{"compound": "Ti4Rh3", "space_group": "R-3", "method": "DFT (r2SCAN)", "spin polarization P of the electric current (P < 0 for minority spin) [%]": 0.00, "lowest plasma frequency ω_p along any direction [eV]": 2.61, "intraband plasma frequency maximised over crystal directions [eV]": 3.36, "ρ × λ [10⁻¹⁶ Ω m²]": 15.2, "(ρλ)_min (best transport axis) [10⁻¹⁶ Ω m²]": 11.8, "resistivity scaling figure of merit ρ_0 × λ (worst axis) [10⁻¹⁶ Ω m²]": 17.9}
{"compound": "ZrTaC2", "space_group": "R-3m", "method": "DFT (r2SCAN)", "electrical resistivity at 300 K [μΩ·cm]": 17.4}
{"compound": "LuPtAl", "space_group": "P-62m", "method": "DFT (r2SCAN)", "G-modulus [GPa]": 44, "Young's modulus E [GPa]": 117}
{"compound": "DyCoSn", "space_group": "Pnma", "method": "DFT (PBEsol)", "K_0 [GPa]": 101}
{"compound": "GaAl2P3", "space_group": "Cc", "method": "hybrid DFT (HSE06)", "calculated minimum vertical gap between the valence and conduction bands [eV]": 2.61}
{"compound": "Cu2InAlTe4", "space_group": "I-4", "method": "r2SCAN+rVV10", "lattice thermal conductivity along the a axis at 300 K from the Boltzmann transport equation with r2SCAN [W/mK]": 8.50, "b-axis lattice thermal conductivity at 300 K from the Boltzmann transport equation with r2SCAN [W/mK]": 8.50, "r2SCAN BTE lattice thermal conductivity along c at 300 K [W/mK]": 7.85, "phonon MFP at 50% of cumulative κ_L at 300 K from the Boltzmann transport equation with r2SCAN [nm]": 185.8, "average LTC at 300 K excluding isotope scattering, from r2SCAN Boltzmann transport calculations [W/mK]": 8.40, "4ph scattering rate Γ_4ph normalised by the total rate for heat-carrying modes at 300 K (BTE with r2SCAN force constants) [%]": 16.7}
{"compound": "Sr2Au9Zn3", "space_group": "C222", "method": "r2SCAN+rVV10", "E_f [eV atom⁻¹]": -0.45}
{"compound": "CuInSnS4 thiospinel", "space_group": "Imma", "method": "DFT (r2SCAN)", "K_0 [GPa]": 79}
{"compound": "Cu2SiTe3", "space_group": "Imm2", "method": "DFT (r2SCAN)", "net magnetization [μB/atom]": 0.00}
{"compound": "K6Mn3Br14", "space_group": "P3", "method": "r2SCAN+rVV10", "G-modulus [GPa]": 5, "Young's modulus E [GPa]": 12}
{"compound": "HfVO4", "space_group": "C2/m", "method": "r2SCAN+U", "E_f [eV atom⁻¹]": -3.13}
{"compound": "defect chalcopyrite HgGa2Se4", "method": "DD-r2SCANH with spin-orbit coupling", "E_g^dir − E_g (DD-r2SCANH) [eV]": 0.00}